- amorphous HfO₂ with a surface OH density of 6.7 nm⁻², C atom (in a molecule with no bond to the surface; bonded to H, N and C; one of 2 alike) of intact adsorbed pyrrole, θ = 0.84 nm⁻²: r²SCAN ΔSCF on r²SCAN+rVV10 geometries (remark: its lab check passed, but had no case like this; one small patch, and a learned potential made the glass) EB(C 1s) (adsorbate-free surface E_vac = 0, calibrated to one experimental line) 289.89 eV
- bare alpha-quartz SiO₂ (0001) with a siloxane (Si–O–Si) bridged termination, C atom (bonded to H, O and 2 C) of intact adsorbed AlMe2(OiPr), θ = 0.70 nm⁻²: HSE06 ΔSCF on r²SCAN+rVV10 geometries (remark: its lab check passed, but had no case like this) EB(C 1s) (adsorbate-free surface E_vac = 0, calibrated to one experimental line) 292.32 eV
- bare β-Si3N4(0001), C atom (in C4F5; bonded to 2 F and 2 C) of reacted octafluorocyclobutane (split into C4F5 (on N and Si) and 3 × F (on Si)), coverage 0.67 per nm²: r²SCAN ΔSCF on r²SCAN+rVV10 geometries (remark: its lab check passed, but had no case like this; the surface is metastable, as it has a lower form; other products may be lower; less sure, as electrons probably drifted into a level that the hole pulls down) EB(C 1s) (adsorbate-free surface E_vac = 0, calibrated to one experimental line) 295.31 eV